formula; case; theory; remark; result
amorphous GaZnO_x (Ga/Zn = 1/2); O atom (bonded to 1 Ga and 3 Zn at 1.89 to 2.09 Å), defect-free quenched configuration #7; r²SCAN with semicore states; "such values missed their lab check; a learned potential made the glass"; C_Q(¹⁷O) -2.08 MHz
amorphous-phase In2O3; O atom (bonded to 4 In at 2.13 to 2.27 Å), defect-free quenched configuration #7; LAK on r²SCAN geometries; "such values missed their lab check; a learned potential made the glass"; C_Q(¹⁷O) 1.60 MHz
amorphous multicomponent oxide with In, Ga and Zn cations in a mole ratio of 1:2:1; O atom (bonded to 1 In, 2 Ga and 1 Zn at 1.90 to 2.39 Å), defect-free quenched configuration #6; r²SCAN with semicore states; "such values missed their lab check; a learned potential made the glass"; C_Q(¹⁷O) 2.52 MHz
amorphous In-Zn oxide (In:Zn = 2:1); "O atom (bonded to 2 In and 2 Zn; 3.13 Å from the defect) at an O vacancy holding one H (charge +1; as H on metal; the missing O was bonded to 3 In; nearest metals In at 1.7 Å, In at 2.0 Å, In at 3.3 Å, Zn at 3.5 Å and In at 3.6 Å)"; r2SCAN; "such values missed their lab check; a learned potential made the glass; includes a lasting rearrangement of the glass"; "C_Q(¹⁷O) -2.35 MHz; electric-field-gradient (EFG) asymmetry η 0.23"
amorphous In-Zn oxide (In:Zn = 5:1); "O atom (neighbours In at 2.11 Å (which has 5 O), In at 2.14 Å (5 O), In at 2.20 Å (5 O); 3.22 Å from the defect) at an O vacancy (charge +2; the missing O was bonded to 3 In; nearest metals In at 2.3 Å, In at 2.5 Å, In at 3.0 Å, In at 3.6 Å and In at 3.7 Å)"; r2SCAN; "such values missed their lab check; a learned potential made the glass; includes a lasting rearrangement of the glass; the sign means little, as η is near 1"; "C_Q(¹⁷O) 4.26 MHz; electric-field-gradient (EFG) asymmetry η 0.90"
amorphous InGaO_x (In/Ga = 1/2); O atom (bonded to 1 In and 2 Ga at 1.82 to 2.08 Å), defect-free quenched configuration #3; r²SCAN with semicore states; "such values missed their lab check; a learned potential made the glass"; C_Q(¹⁷O) 4.34 MHz
amorphous multicomponent oxide with In, Ga and Zn cations in a mole ratio of 3:1:1; O atom (bonded to 2 In and 2 Zn at 1.89 to 2.21 Å), defect-free quenched configuration #6; LAK on r²SCAN geometries; "such values missed their lab check; a learned potential made the glass"; C_Q(¹⁷O) 1.58 MHz
amorphous multicomponent oxide with In, Ga and Zn cations in a mole ratio of 2:1:3; "O atom (bonded to 2 In and 2 Zn; 3.85 Å from the defect) at an O vacancy (charge 0; the missing O was bonded to 3 In; nearest metals In at 1.9 Å, In at 2.0 Å, In at 2.6 Å, Ga at 2.7 Å and Ga at 3.2 Å)"; r2SCAN; "such values missed their lab check; a learned potential made the glass"; "C_Q(¹⁷O) 1.63 MHz; electric-field-gradient (EFG) asymmetry η 0.81"